[DFT-r2SCAN] CuPd6Co in Fm-3m: bulk modulus = 175 GPa
[DFT-r2SCAN] CrB-type GaLu: bulk modulus = 79 GPa